Computed values

Crystal	Symmetry	Method	N(E_F) [per eV per atom]
CaPd5B2	Immm	r2SCAN meta-GGA	0.19
PtAg3	C2/m	r2SCAN meta-GGA	0.32
NaRu2(P2O7)2	P-1, triclinic	r2SCAN meta-GGA	0.15
Ti6CTe	R-3m	r2SCAN meta-GGA	0.65
Cu2ZnGeTe3S	Cm, monoclinic	r2SCAN+rVV10	0.013
intermetallic TiNiZn	Cmcm, orthorhombic	r2SCAN meta-GGA	0.48
La2AgSn	P21/m	r2SCAN meta-GGA	0.48
intermetallic Nb2MnRh3	Cmmm, orthorhombic	r2SCAN meta-GGA	0.54